Formula & Space group & Case & Functional & Remark & Surface formation energy [J/m^2] \\
\hline
tetragonal GdOCl(100) slab & P4/nmm & 9.7 Å film & LDA & doubtful: it includes the strain energy of another functional's geometry & 1.0 \\
tetragonal HfZn$_8$(100) slab & I4/mmm & 8.3 Å film & vdW-DF-C09 & - & 1.7 \\
monoclinic Cs$_2$TlAs(010) slab & P2$_1$/m & 9.9 Å film & r²SCAN & - & 0.2 \\
monoclinic Sc$_5$S$_2$(110) slab & C2/c & 11.0 Å film & SevenNet-0 (machine-learned potential) & - & 1.0 \\
orthorhombic ScTi$_5$Co$_6$(001) slab & Immm & 12.6 Å film & r²SCAN & doubtful & 2.4 \\
monoclinic Ba$_2$SrReO$_6$(010) slab & C2/m & 11.9 Å film & MACE-MPA-0 (machine-learned potential) & - & 0.7 \\
monoclinic WSi$_2$O$_6$(001) slab & C2/c & 4.8 Å film & PBEsol & - & 1.4 \\
hexagonal IrPd$_5$(11-20) slab & P-6m2 & 8.2 Å film & LDA & doubtful: it includes the strain energy of another functional's geometry & 2.4 \\
cubic NH$_4$At(110) slab & P-43m & 9.2 Å film & LDA & doubtful: it includes the strain energy of another functional's geometry & 0.2 \\
orthorhombic SrZn$_2$InGa(010) slab & Imm2 & 8.7 Å film & r²SCAN & - & 0.9 \\
tetragonal RbAgC$_2$(110) slab & P4/mmm & 12.6 Å film & PET-OMat-S (machine-learned potential) & - & 0.1 \\
tetragonal NiAgAl$_2$(110) slab & P4/mmm & 8.2 Å film & MACE-MPA-0 (machine-learned potential) & - & 1.1 \\
orthorhombic Ti$_5$WGe$_2$Si$_2$(010) slab & Cmmm & 6.5 Å film & PET-OMat-S (machine-learned potential) & - & 1.2 \\
tetragonal PdCuZnAl(110) slab & P4mm & 6.4 Å film & r²SCAN & - & 1.3 \\
monoclinic CdSnGe$_2$O$_6$(001) slab & C2/c & 7.9 Å film & SG4 & doubtful: it includes the strain energy of another functional's geometry & 0.8 \\
Zr2Ga & P63/mmc & (10-10) surface, 4.2 Å film & HSE06 & doubtful: it includes the strain energy of another functional's geometry & 2.0 \\
tetragonal Y$_2$MnAsO$_8$(100) slab & I-4m2 & 3.5 Å film & optPBE-vdW & doubtful: it includes the strain energy of another functional's geometry & 0.8 \\
1T-PdSe2 & P-3m1 & (11-20) surface, 5.6 Å film & LDA & doubtful: it includes the strain energy of another functional's geometry & 0.9 \\
trigonal Mn$_2$PtNi$_9$(0001) slab & P-3m1 & 12.3 Å film & PBEsol & - & 2.4 \\
monoclinic Ge$_2$SbTe$_4$(110) slab & C2/m & 7.8 Å film & r²SCAN & - & 0.2 \\
tetragonal Sc$_2$Ti$_2$Ge$_2$N(100) slab & I4/mmm & 4.0 Å film & PBEsol & - & 1.7 \\
CoAlGe & P4/nmm & (100) surface, 11.7 Å film & optB86b-vdW & doubtful: it includes the strain energy of another functional's geometry & 1.6 \\
tetragonal Ba$_2$MgAu(110) slab & P4/mmm & 5.7 Å film & PBEsol & - & 0.4 \\
Ru3Ir3Co & R3m & (11-20) surface, 4.0 Å film & r²SCAN & doubtful & 2.9 \\
tetragonal ordered Sr$_{0.5}$Ca$_{0.5}$CrO$_4$(100) slab & I-4m2 & 3.7 Å film & HSEsol & doubtful: it includes the strain energy of another functional's geometry & 0.3 \\
tetragonal FePt$_2$Zn(110) slab & P4/mmm & 9.8 Å film & WC & doubtful: it includes the strain energy of another functional's geometry & 2.3 \\
hexagonal CaCu$_2$Al(10-10) slab & P6$_3$/mmc & 10.9 Å film & r2SCAN+D3(BJ)-ATM & - & 1.6 \\
tetragonal Mn$_2$Ga$_5$(100) slab & P4/mbm & 13.0 Å film & HISS & doubtful: it includes the strain energy of another functional's geometry & 0.8 \\
monoclinic Zr$_3$Zn$_4$In$_2$(110) slab & C2/m & 7.9 Å film & PBEsol & - & 1.8 \\
tetragonal ordered CdSn$_{0.5}$Ge$_{0.5}$As$_2$(100) slab & I-4 & 9.0 Å film & PBEsol & - & 0.6 \\
orthorhombic Cd$_2$ZnS$_2$Te(100) slab & Imm2 & 8.3 Å film & PET-MAD-S 1.6+D3(BJ) (machine-learned potential) & - & 0.5 \\
tetragonal TaV$_2$W$_3$(101) slab & P4/mmm & 11.8 Å film & SevenNet-l3i5 (machine-learned potential) & - & 3.8 \\